Calculated properties

With a mean-field microkinetic model on r2SCAN+rVV10//rev-vdW-DF2 (worse than guessing on published processes), we obtain for thermal ALD of Mo on Mo(110) from MoCp2Cl2, then B2H6 (doses: 10 Pa for 2 s then 100 Pa for 10 s, with 5 s purges) (remark: this model missed its lab check; the precursor already loosens a ligand as it lands; the model has no sink for the precursor's carbon, so any that stays limits growth; no growth of Mo, with solid MoB2 favoured; that may be false, as this functional puts deposition too far uphill) a net areal density of Mo atoms added per cycle at 100 °C of 0.00 atoms/nm². With a mean-field microkinetic model on RPBE//rev-vdW-DF2 (worse than guessing on published processes), we obtain for thermal MoSi2 ALD on Si-terminated hexagonal MoSi2(10-11) using a MoI4/Si3H8 pulse sequence (doses: 10 Pa for 2 s then 100 Pa for 10 s, with 5 s purges) (remark: this model missed its lab check; growth from the precursor alone may be false; saturation is unsure, as dense layers rebuild the surface; unlimited, CVD-like growth from an endless supply of gas, off the film's composition) a net areal density of Mo atoms added per cycle at 200 °C of 0.60 atoms/nm², a net areal density of Si atoms added per cycle at 200 °C of 0.00 atoms/nm², a net areal density of Mo atoms added per cycle at 300 °C of 23 atoms/nm², a net areal density of Si atoms added per cycle at 300 °C of 0.0076 atoms/nm², a net areal density of Mo atoms added per cycle at 400 °C of 340 atoms/nm² and a net areal density of Si atoms added per cycle at 400 °C of 0.064 atoms/nm².